Computed values

At the r2SCAN+rVV10//rev-vdW-DF2 level, CH<sub>3</sub>CCHC(CH<sub>2</sub>)O on the (110) surface of molybdenum (remark: the same calculation in rev-vdW-DF2 missed its lab check) shows a formation energy (against CH4(g), H2O(g) and H2(g)) of 2.80 eV.
According to r2SCAN+rVV10, GaCl3 adsorbed on Si0.5Ge0.5(100)-(2×1), with one H on each dimer atom (coverage 0.82 per nm², intact) (remark: one random arrangement of the alloy; at best metastable, as a reacted form is lower in r2SCAN+rVV10) has a deformation energy of the surface of 0.14 eV, a deformation energy of the adsorbate of 0.25 eV, an interaction energy of the deformed adsorbate and surface of -1.16 eV, a nonlocal dispersion term of the adsorption energy of -0.33 eV, a zero-point energy change on adsorption of 0.02 eV and a highest harmonic wavenumber of the adsorbate of 434 cm-1.
According to transition-state theory on optB88-vdW//r2SCAN+rVV10 (no better than guessing on published processes), the initial uptake of MoCl5 after the inhibitor (dimethylamino)trimethylsilane (100 Pa; a layer with a one-molecule gap in each cell wherever it stays) on bare W(110) versus amorphous Si3N4 with 4.3 NH2 and 4.3 NH per nm² (precursor at 10 Pa) (remark: r2SCAN+rVV10 missed its lab check on sticking probabilities; first steps on ideal surfaces, not a film's selectivity; one patch of a glass that a learned potential made; the slab has a lower form; this approach missed its lab check on selectivity; uptake on Si3N4 may be too high; uptake on W(110) may be too high) has a log10 of the uptake rate on W(110) over that on Si3N4 (250 °C) of 0.0, a log10 of the uptake rate on W(110) over that on Si3N4 (400 °C) of 0.0 and a log10 of the uptake rate on W(110) over that on Si3N4 (550 °C) of 0.4.
At the HSE06 level, Sr<sub>Mo</sub> in molybdenite (MoS<sub>2</sub>) (#194) (remark: this charge state isn't settled) shows a distance from the Sr atom to its nearest neighbour, S (charge -4) of 2.65 Å and a displacement of the Sr atom from the lattice site (charge -4) of 0.05 Å.
At the r2SCAN ΔSCF on r2SCAN+rVV10 geometries level, an N atom (bonded to H, N and C, and to Cu of the surface) of intact adsorbed MeNHNH2 on bare Cu(111) (coverage 1.14 per nm²) (remark: its lab check passed, but had no case like this) shows a core-level N 1s binding energy (from the Fermi level, calibrated to one measured line) of 400.92 eV.
At the r2SCAN level, an O atom (neighbours Ga at 1.83 Å (which has 4 O), Ga at 1.85 Å (4 O), Zn at 1.99 Å (4 O); 2.5 Å from the defect) at interstitial H (charge -1; as H on metal; nearest metals Zn at 1.6 Å, Zn at 1.9 Å, Ga at 2.2 Å, Ga at 3.0 Å and Ga at 3.1 Å) in amorphous Ga-Zn oxide (Ga:Zn = 1:1) (remark: not checked against measurements; a learned potential made the glass; usually not the lowest form at this charge; without the cell's charged background, about 0.2 eV higher per unit of positive charge; with the core hole its sign may differ) shows an initial-state O 1s binding-energy shift (relative to its element's mean in the defect-free film) of -0.20 eV and an initial-state O 1s binding-energy shift (relative to the same atom without the defect) of -1.02 eV.
According to HSE06, the V<sub>C</sub>-Mg<sub>Si</sub> complex in 4H-SiC (on the hexagonal site of C and the quasi-cubic site of Si, magnetic moment 1 μB at charge -1 and 0 μB at charge -2, metastable configuration at charge -1) has a transition level above valence band (-1/-2) of 2.83 eV and a transition level below conduction band (-1/-2) of 0.31 eV.
According to r2SCAN+rVV10//rev-vdW-DF2, the dissociation of adsorbed CCHCHCHCHC into adsorbed CCHCHCHCC and H on O-precovered Ir(111) (5.8 O atoms per nm²) (slab area 1.03 × 10⁻¹⁴ cm² per cell) (remark: the same calculation in rev-vdW-DF2 missed its lab check on clean surfaces' barriers; the barrier may be too high, as the path starts above the reactants' lowest state) has an activation barrier from the adsorbed reactant of 1.67 eV, a reverse activation barrier from the separately adsorbed products of 1.43 eV and an energy of the transition state less that on the clean surface, both relative to the gas of 1.33 eV.
At the ωB97M-V/SMD//B3LYP-D4 level, the second transition state in the aqueous cleavage of the Si-H bond of SiH(SiH3)2-H (a cluster model of silicon) by OH⁻ (6 further explicit waters, etchant at 1 mol/L, associative path; at this point: Si-H breaks and H transfer) shows a Si-H Wiberg bond order (bond to the leaving group) of 0.19, an intrinsic atomic orbital charge on the central Si of 0.60 e and an intrinsic atomic orbital charge on the leaving H of -0.29 e.
At the scalar-relativistic r2SCAN level, an isolated pair of neutral Ni and Se atoms (lowest electronic state found, the interaction energy over the bare nuclei's repulsion) (remark: not checked against measurements) shows a screening function (1.2 Å apart) of 0.00300, a screening function (1.3 Å apart) of 0.00186, a screening function (1.4 Å apart) of 0.00107, a screening function (1.5 Å apart) of 0.000511, a screening function (1.6 Å apart) of 0.000119 and a screening function (1.8 Å apart) of -0.000331.
At the transition-state theory on HSE06-D3(BJ)//r2SCAN+rVV10 level, the reaction O-AlMe2* + H2O → O-AlMe(OH)* + CH4 (co-reactant's ligand exchange; following O-H* + AlMe3 → O-AlMe2* + CH4; the grafted Al is bonded to one O and one OH of the surface) on amorphous InGaZnO4 with 6.9 OH per nm² (1.16 nm² cell) (remark: r2SCAN+rVV10 missed its lab check on barriers; one patch of a glass that a learned potential made; other bonds change too; the barrier may be largely the molecule's release from another site) shows a log10 of the rate of crossing the barrier in s⁻¹ (from the gas at 1 Torr, per free site, 100 °C) of -0.6, a log10 of the rate of crossing the barrier in s⁻¹ (from the gas at 1 Torr, per free site, 200 °C) of -0.2, a log10 of the rate of crossing the barrier in s⁻¹ (from the gas at 1 Torr, per free site, 300 °C) of 0.0, a log10 of the rate of crossing the barrier in s⁻¹ (from the gas at 1 Torr, per free site, 400 °C) of 0.2, a log10 of the rate constant of crossing the barrier in s⁻¹ (from the adsorbed state, 100 °C) of 1.4 and a log10 of the rate constant of crossing the barrier in s⁻¹ (from the adsorbed state, 200 °C) of 3.7.
According to RPBE//rev-vdW-DF2, an adlayer of TiCp on Si-terminated C54-TiSi2(111) (slab area 1.36 × 10⁻¹⁴ cm² per cell) (remark: not checked against measurements) has a mean formation energy per adsorbate (0.7 per nm², against Ti(s), CH4(g) and H2(g)) of 4.35 eV, a mean formation energy per adsorbate (1.5 per nm², against Ti(s), CH4(g) and H2(g)) of 4.44 eV, a mean formation energy per adsorbate (2.2 per nm², against Ti(s), CH4(g) and H2(g)) of 4.59 eV, a mean formation energy per adsorbate (2.9 per nm², against Ti(s), CH4(g) and H2(g)) of 4.72 eV and a mean formation energy per adsorbate (4.4 per nm², against Ti(s), CH4(g) and H2(g)) of 5.89 eV.
According to scalar-relativistic r2SCAN, an isolated pair of neutral Cr and Y atoms (lowest electronic state found, spin-unrestricted) has an expectation value of S² (0.25 Å apart) of 0.76, an expectation value of S² (0.3 Å apart) of 3.76, an expectation value of S² (0.35 Å apart) of 8.75, an expectation value of S² (0.4 Å apart) of 8.75, an expectation value of S² (0.45 Å apart) of 8.75 and an expectation value of S² (0.5 Å apart) of 0.76.
At the r2SCAN level, an In atom (neighbours O at 2.04, 2.13, 2.14, 2.17 and 2.33 Å; nearest metal Ga at 3.22 Å; 5.02 Å from the defect) at an O vacancy (charge +1; the missing O was bonded to 1 In and 2 Ga; nearest metals Ga at 1.7 Å, Ga at 1.9 Å, In at 2.6 Å, Ga at 3.1 Å and Zn at 3.4 Å) in amorphous In-Ga-Zn oxide (In:Ga:Zn = 2:1:2) (remark: not checked against measurements; a learned potential made the glass; this method's Ga and In couplings were 30 to 70% too small in two measured radicals; the isotropic part lacks core polarization; this form is never the stable one in HSE06) shows an isotropic ¹¹⁵In hyperfine coupling of 56.8 MHz, a principal ¹¹⁵In hyperfine value (smallest in size) of 53.5 MHz, a principal ¹¹⁵In hyperfine value (middle in size) of 53.5 MHz and a principal ¹¹⁵In hyperfine value (largest in size) of 63.5 MHz.
At the r2SCAN+rVV10 with HSE06 band edges level, Pd<sub>W</sub> in 2H-WS<sub>2</sub> (remark: a charge may not be stable) shows a highest stable charge of 1 e and a lowest stable charge of -2 e.
At the one-shot HSE06 on r2SCAN+rVV10 orbitals and geometries level, a t-ZrO<sub>2</sub> (101) slab in vacuum (P42/nmc, 6 cation layers) (indexed on a 3.6 × 3.6 × 5.2 Å cell, bare, doped with 1 Al for Zr and 1 interstitial H per 45 Å² cell, dopants in the outermost cation layer) (remark: not checked against measurements; the k-mesh can miss a band edge) shows an ionisation energy (face near the dopants) of 7.45 eV, an ionisation energy (far face) of 7.90 eV, an electron affinity (face near the dopants) of 1.95 eV, an electron affinity (far face) of 2.40 eV and a calculated band gap (counting any surface states) of 5.49 eV.